Task: estimate the DFT (PBEsol) result for VFe2Ga in Fm-3m.
Answer: near-Fermi-level density of states (DOS, window half-width ≈ 0.4 eV) 0.436 states/eV per atom

Q: What does r2SCAN+SOC give for Al$_{4}$CuRh$_{3}$ in Pmmm, no. 47?
A: The near-Fermi-level density of states (DOS, window half-width ≈ 0.4 eV) is 0.346 states/eV per atom.